formula	symmetry	case	method	remark	result
Ba4Au3	C2/m	-	HSE06	-	density of states within about 0.4 eV of the Fermi level 0.598 states/eV per atom; shear modulus (Hill average) 8.19 GPa; Young's modulus (Hill average) 21.45 GPa; Poisson's ratio (Hill average) 0.309; longitudinal speed of sound in a polycrystal 2.184 km/s; transverse speed of sound in a polycrystal 1.147 km/s
Hf₂CrIn	P4/mmm	-	TASK	-	density of states within about 0.2 eV of the Fermi level 0.584 states/eV per atom; mean Fermi velocity 3.570 10⁵ m/s
Zr₂PdAu₃	P4mm	neutral interstitial boron atom (Bᵢ), 24-atom cell, chemical potentials of the pure elements	PBEsol	-	defect formation energy 0.52 eV
RuPt₇Al₈	Pm-3m	-	LAK	doubtful	reflectance at 589 nm 49.49 %; refractive index at 589 nm 1.732; extinction coefficient at 589 nm 2.501
SnSb₂Te₄	R-3m	substitutional iridium on the antimony site (IrSb), 1 in every 8 substituted	rVV10	-	substitution energy 0.72 eV
NaFeAlH₆	P312	neutral iron vacancy (VFe), 72-atom cell, chemical potentials of the pure elements	PET-OMat-S (machine-learned potential)	-	defect formation energy 1.80 eV
La₃BiO₆	R-3	substitutional sulfur on the oxygen site (SO) (site 2 of 2), 1 in every 24 substituted	MACE-MPA-0 (machine-learned potential)	-	substitution energy 2.29 eV
Mn₅Ir (10-10) surface	P-62m	7.6 Å thick layer	HSE06	-	work function 4.44 eV
RhCo₂Pt	I-4m2	-	r2SCAN	-	net moment 1.33 μB/atom
KNaMoO₂F₄ (100) surface	P4/nmm	12.0 Å thick layer	BEEF-vdW	doubtful: it includes the strain energy of another functional's geometry	surface energy 0.21 J/m2
Fr₄OCl₂	I4/mmm	-	HSE12s	-	calculated widest gap near the Fermi level 1.358 eV; calculated gap between filled and empty levels 1.358 eV
CaAsSe3	P1	S substituting for As (site 1 of 2), 1 in 6	r2SCAN	doubtful: it includes the strain energy of another functional's geometry	substitution energy 1.24 eV
Ba₂SrAg	Pnma	-	PBEsol	-	volume 43.8 Å³/atom
rhombohedral BaTiO3	R3m	-	r2SCAN	-	elastic constant C11 260.5 GPa; elastic constant C12 72.51 GPa; elastic constant C13 32.96 GPa; elastic constant C33 240.4 GPa; elastic constant C44 40.72 GPa
Ga₅As₄Sb (100) surface	I-4m2	6.1 Å thick layer	HSE06	-	calculated smallest direct gap 1.022 eV
CoPtCu	P4mm	(110) surface, 5.7 Å film	r2SCAN	-	density of states within about 0.2 eV of the Fermi level 0.757 states/eV per atom; spin polarisation near the Fermi level -46.52 %; largest spin moment on one atom 2.182 μB